Computed values

- Ag2SbPS4 (Cm): r2SCAN shifted to the HSE06 gap long-wavelength refractive index 2.83, optical permittivity ε_opt 8.01, refractive index n (λ = 589 nm) 3.37, long-wavelength refractive-index anisotropy 0.341, Δn at 589 nm 0.628, direct-transition absorption onset at α = 1 × 10⁴ cm⁻¹ 2.06 eV
- ZrO2 (zirconia) (Pnma, #62): r2SCAN shifted to the HSE06 gap long-wavelength refractive index 2.14, optical permittivity ε_opt 4.60, refractive index n (λ = 589 nm) 2.19, long-wavelength refractive-index anisotropy 0.073, Δn at 589 nm 0.078, Abbe value 40; vs measured: ZrO2 (phase not stated): refractive index 2.17, size of the birefringence 0.07; ZrO2 (tetragonal, P42/nmc): electronic permittivity 4.9 (orientation average)
- ZnP4 (P41212): r2SCAN shifted to the HSE06 gap long-wavelength refractive index 3.52, optical permittivity ε_opt 12.4, refractive index n (λ = 589 nm) 3.95, long-wavelength refractive-index anisotropy 0.078, Δn at 589 nm 0.112, direct-transition absorption onset at α = 1 × 10⁴ cm⁻¹ 1.59 eV
- RbLiBr2 (Cmcm, #63): r2SCAN+rVV10 shifted to the HSE06 gap long-wavelength refractive index 1.66, optical permittivity ε_opt 2.75, refractive index n (λ = 589 nm) 1.68, long-wavelength refractive-index anisotropy 0.009, Δn at 589 nm 0.010, Abbe value 40